With r²SCAN, we obtain for non-crystalline Hf23.9Zr7.4Al2.4O66.3 (remark: a learned potential made the glass) a low-frequency dielectric constant of 20.214.
With r²SCAN, we obtain for non-crystalline GeSe (remark: a learned potential made the glass) a low-frequency dielectric constant of 19.982.
Calculations on non-crystalline AsS (atomic ratio As:S = 43:57) with r²SCAN (remark: a learned potential made the glass) yield a low-frequency dielectric constant of 8.449.
Calculations on non-crystalline La11.7Si10.9Al10.5Mg5.8O61 with r²SCAN (remark: a learned potential made the glass) yield a low-frequency dielectric constant of 11.739.
Calculations on non-crystalline Al29Zr4Si3.6Li3.2O60.2 with r²SCAN (remark: a learned potential made the glass) yield a low-frequency dielectric constant of 9.116.
With r²SCAN, we obtain for non-crystalline Si32.2Mg1.7O66.1 (remark: a learned potential made the glass) a low-frequency dielectric constant of 4.018.
Calculations on non-crystalline Si–Sr–Ba–O–N (29.6 at.% Si, 5.3 at.% Sr, 2.6 at.% Ba, 53.1 at.% O and 9.4 at.% N) with r²SCAN (remark: a learned potential made the glass) yield a low-frequency dielectric constant of 6.868.
With r²SCAN, we obtain for amorphous As29Se71 (remark: a learned potential made the glass) a low-frequency dielectric constant of 10.306.